Computed values

With G0W0@r2SCAN, we obtain for O₁₈Ra₂Ta₄Ti₃ in P2₁/c (start: r²SCAN) a lowest direct r2SCAN+G0W0 bandgap of 4.95 eV and a difference between the direct and fundamental band gaps (G0W0 from r2SCAN) of 0.06 eV.

With G0W0@r2SCAN, we obtain for AlGeO₃ in P3̄1m (start: r²SCAN) a lowest direct r2SCAN+G0W0 bandgap of 6.24 eV and a difference between the direct and fundamental band gaps (G0W0 from r2SCAN) of 0.00 eV.

With G0W0@r2SCAN, we obtain for As₄SiTe₈ in F4̄3m (start: r²SCAN) a lowest direct r2SCAN+G0W0 bandgap of 1.32 eV and a difference between the direct and fundamental band gaps (G0W0 from r2SCAN) of 0.68 eV.

Calculations on NaCa2Cl5 in Cmcm (start: r²SCAN) with G0W0@r2SCAN yield a lowest direct r2SCAN+G0W0 bandgap of 8.51 eV and a difference between the direct and fundamental band gaps (G0W0 from r2SCAN) of 0.00 eV.

Calculations on GaGeO₃ in P3̄1m (start: r²SCAN) with G0W0@r2SCAN yield a lowest direct r2SCAN+G0W0 bandgap of 4.83 eV and a difference between the direct and fundamental band gaps (G0W0 from r2SCAN) of 0.07 eV.

Calculations on F₇SmSn in P2₁/c with G0W0@r2SCAN (remark: 4f levels left out) yield a lowest direct r2SCAN+G0W0 bandgap of 9.98 eV and a difference between the direct and fundamental band gaps (G0W0 from r2SCAN) of 0.00 eV.

With G0W0@r2SCAN, we obtain for ordered Cd₀.₅Zn₀.₅Te in I4̄2d (start: r²SCAN) a lowest direct r2SCAN+G0W0 bandgap of 2.08 eV and a difference between the direct and fundamental band gaps (G0W0 from r2SCAN) of 0.00 eV.

Calculations on orthorhombic Se₂Si (start: r²SCAN) with G0W0@r2SCAN yield a lowest direct r2SCAN+G0W0 bandgap of 3.44 eV and a difference between the direct and fundamental band gaps (G0W0 from r2SCAN) of 0.25 eV.